| compound | symmetry | case | theory | remark | result |
|---|---|---|---|---|---|
| La2YLuO6 | P3m1 | +1% [11-20] uniaxial strain | PBE | - | E_strain 0.138 meV atom⁻¹; longitudinal stress in uniaxial tension (+) or compression (−) 0.333 GPa |
| Pb3ZrNb2O9 | P4/mmm | under biaxial strain of +2% in the (001) plane | PET-OMat-S (machine-learned potential) | - | E_strain 11.13 meV atom⁻¹; average in-plane normal stress (+ tensile, − compressive) 6.052 GPa |
| CdHgZn2S4 | P3m1 | under biaxial strain of +2% in the (0001) plane, other dimensions fixed | PET-MAD-S 1.6 (machine-learned potential) | - | E_strain 7.551 meV atom⁻¹; average in-plane normal stress (+ tensile, − compressive) 2.573 GPa |
| WMoS3Se | P3m1 | -0.8% biaxial strain in the (0001) plane | PBE+D3(BJ) | - | E_strain 2.157 meV atom⁻¹; average in-plane normal stress (+ tensile, − compressive) -2.276 GPa |
| Mn7FeNi8 | Fmmm | +1% uniaxial strain along [100] | PET-OMat-S (machine-learned potential) | doubtful | E_strain 0.102 meV atom⁻¹; longitudinal stress in uniaxial tension (+) or compression (−) 0.260 GPa |
| lonsdaleite Si | - | +0.5% [1-100] uniaxial strain | LDA | - | E_strain 0.267 meV atom⁻¹; longitudinal stress in uniaxial tension (+) or compression (−) 0.876 GPa |
| Cu2AlGaO4 | P-3m1 | under biaxial strain of -2.4% in the (10-10) plane | SevenNet-l3i5 (machine-learned potential) | - | E_strain 16.85 meV atom⁻¹; average in-plane normal stress (+ tensile, − compressive) -10.84 GPa |
| CdZnO2 | P3m1 | under biaxial strain of +1.5% in the (10-10) plane | revPBE+D3 | - | E_strain 2.663 meV atom⁻¹; average in-plane normal stress (+ tensile, − compressive) 2.020 GPa |